First-principles data

At the HISS level, sodium bismuth selenide (Na$_3$BiSe$_4$) [#65] shows a V/N of 25.5 Å^3/atom.
According to LDA, rubidium magnesium tin selenide (Rb$_2$MgSnSe$_4$) [#82] has a V/N of 30.8 Å^3/atom.
At the optB86b-vdW+U level, nickel oxide (NiO$_2$) [#186] shows a V/N of 9.6 Å^3/atom.
At the HSE06 level, Y3AgZn2 [P4/mmm] shows a V/N of 23.5 Å^3/atom.
According to PBEsol, PbClBr [#129] has a V/N of 29.8 Å^3/atom.
According to HSE06, BaSrC$_2$O$_6$ [#11] has a V/N of 14.7 Å^3/atom.
According to GAM, Zn4Al [Cmmm] (remark: doubtful: it relaxed to a cell whose proportions differ from the given one's by over 8%) has a V/N of 17.5 Å^3/atom.
At the r2SCAN level, Nb$_2$TiMo$_4$ intermetallic [#160] shows a V/N of 16.3 Å^3/atom.
According to r2SCAN, Mg$_3$Hf$_4$Zr$_2$ intermetallic [#2] (at 4 GPa) has a V/N of 21.8 Å^3/atom.
According to Stillinger-Weber (force field), Cd5SSe3Te [R3m] (-2.4% uniaxial strain along [11-20]) has a V/N of 27.9 Å^3/atom.
At the rVV10 level, calcium magnesium bismuth chloride (CaMgBiCl) [#166] shows a V/N of 28.7 Å^3/atom.
According to r2SCAN+SOC, barium platinum arsenide (BaPt$_2$As) [#122] has a V/N of 27.5 Å^3/atom.